We ran rVV10 on C16H11IS [P1, no. 1] and found that its formation energy is 0.0 eV/atom.
We ran WC on WTaHfN3 [P3m1, no. 156] and found that its formation energy is -1.2 eV/atom.
We ran mBEEF on CoTa2B2 [Immm, no. 71] (remark: doubtful: it includes the strain energy of another functional's geometry) and found that its formation energy is -0.6 eV/atom.
We ran PBE+U on Ni2SrF8 [I422, no. 97] and found that its formation energy is -2.5 eV/atom.